Calculated properties

r²SCAN+U predicts that MoHf2O6 (P-1) has a bulk modulus B of 239 GPa.
r²SCAN+D4 predicts that Bi3Se4 (R-3m) has a net magnetization of 0.00 μ_B/atom.
r²SCAN+rVV10 gives CrCuAs2S6 (C2/c) (remark: the magnetic order is undecided) a maximum on-site magnetic moment of 2.73 Bohr magnetons, a μ_0M of 0.17 T and an energy of the lowest non-ferromagnetic order relative to the ferromagnetic state of 0.0 meV per magnetic atom.
r²SCAN+rVV10 predicts that CdCu2SiSe2S2 (C2) has a volume per atom of 20.4 Å^3/atom.
r²SCAN gives a neutral missing oxygen atom (v_O) in lithium scandium oxide (R-3m) (O-rich) a formation enthalpy of 7.30 eV.
r²SCAN predicts that SnGa2CdAs4 (I-4) has a D_calc of 5.49 g/cm^3, an E_compound − E_competing phases of 19 meV per atom and an atomization energy per atom of 2.99 eV atom⁻¹.
r²SCAN gives interstitial selenium (Se_i) in ordered Hf0.25Ti0.75N (Pm-3m) (remark: with one N atom pushed out of its site, with the framework broken) a binding energy of an extra selenium atom to the host lattice of -6.34 eV.
r²SCAN+rVV10 gives MnCuTe4 (P21/c) a D_calc of 6.86 g/cm^3, an E_compound − E_competing phases of 21 meV per atom, an atomization energy per atom of 3.14 eV atom⁻¹ and a N(E_F) of 0.33 per eV per atom.
RPA, on RPBE's structures predicts that BiPbPt(110) (P2/m) has an OH adsorption energy E_ads calculated within the random-phase approximation (RPA) of 0.08 eV, a RPA adsorption energy of O of 0.84 eV and an E_ads(O) − E_ads(OH) (RPA) of 0.76 eV.
r²SCAN gives defect chalcopyrite CdGa2Se4 (I-4) a D_calc of 5.16 g/cm^3, an E_compound − E_competing phases of -19 meV per atom and an atomization energy per atom of 3.16 eV atom⁻¹. In experiments on it, the density is 5.32 g/cm³ (defect chalcopyrite).
r²SCAN+rVV10 predicts that Tl2KBSe3(011) (P21/m) has a surface energy of 0.25 J/m^2.
r²SCAN+rVV10 gives SnRb2Te5(110) (I4/mcm) a surface energy of 0.30 J/m^2.
r²SCAN gives Al2Pd3Hf3(023) (Cmcm) a vacuum work function of 3.83 eV.
r²SCAN+rVV10 predicts that Na3Sn4S8 (C2/m) has a D_calc of 3.89 g/cm^3, an E_compound − E_competing phases of 76 meV per atom, an atomization energy per atom of 3.56 eV atom⁻¹ and a N(E_F) of 0.50 per eV per atom.
r²SCAN predicts that Rh2ZnAl (P4/mmm) has a shear modulus μ of 105 GPa and a Young's modulus of elasticity of 270 GPa.
r²SCAN gives Y2NiGaGe5 (Amm2) a volume per atom of 19.2 Å^3/atom.
r²SCANh gives Ti15Sn8GeO48 (C2) a calculated E_g of 3.34 eV.
r²SCAN+rVV10 gives PdGaSn (F-43m) an E_form of -0.40 eV atom⁻¹.
r²SCAN gives Al7Cu24Si (Imm2) a calculated E_g of 0.00 eV.
r²SCAN+rVV10 predicts that C4N5S3 (P21/c) has a D_calc of 2.25 g/cm^3, an E_compound − E_competing phases of 297 meV per atom and an atomization energy per atom of 5.06 eV atom⁻¹.
the study of a defect in HSE06 (with r²SCAN's lattice and size correction) gives an aluminum-on-silicon substitution (Al_Si) in ordered Ge0.5Si0.5S2 (I-4) a donor level below the CBM (HSE06) of 2.79 eV, a defect acceptor ionization energy E_A − E_V calculated with HSE06 of 0.88 eV and a HSE06-calculated depth ΔE of the deepest defect level from the closer of E_c and E_v of 0.88 eV.
r²SCAN gives a neutral missing cadmium atom (v_Cd) in Cd2BaO3 (Pmmn) (Cd-rich) a formation enthalpy of 3.95 eV.
r²SCAN predicts that Ga4GeSb2Te (I-42m) has a D_calc of 5.41 g/cm^3, an E_compound − E_competing phases of 5 meV per atom and an atomization energy per atom of 3.05 eV atom⁻¹.
HSE gives Pb3SiO5 (P21) a calculated E_g of 3.14 eV.